Computed values

| crystal | space group | system | method | remark | result |
|---|---|---|---|---|---|
| barium yttrium oxide (BaY2O2) | I4/mmm | - | v2-sregTM | - | electronic density of states near the Fermi level (within about 0.2 eV) 0.598 states/eV per atom |
| PdSiS | Pca21 | - | PBEsol | - | enthalpy of formation -0.61 eV atom⁻¹ |
| Al7P5Sb2 | R3m | - | SevenNet-0 (machine-learned potential) | - | wavenumber of the lowest-lying optical phonon at the Brillouin zone centre (negative if imaginary) 33.21 1/cm |
| Ti2Hf4SiGe3 | Amm2 | under uniaxial strain of -1.2% in the [100] direction | MACE-MPA-0 (machine-learned potential) | - | strain energy Es 1.137 meV atom⁻¹; uniaxial stress (tension positive) -1.682 GPa |
| NbPd9Au2 | I4/mmm | - | PBEsol | - | electronic density of states near the Fermi level (within about 0.4 eV) 0.916 states/eV per atom |
| MoRu5Si4 | P4/mmm | - | r2SCAN | doubtful | electronic density of states near the Fermi level (within about 0.2 eV) 0.229 states/eV per atom |
| RbScSSe | R3m | - | PBEsol | - | c13 27.37 GPa; c33 93.02 GPa; c44 30.44 GPa; ν (Hill average) 0.244; polycrystalline longitudinal elastic wave velocity vl 4.655 km/s; polycrystalline transverse sound velocity 2.708 km/s |
| VSn2Se5Te | P3m1 | - | PET-OMat-S (machine-learned potential) | doubtful: it includes the strain energy of another functional's geometry | enthalpy of formation -0.33 eV atom⁻¹ |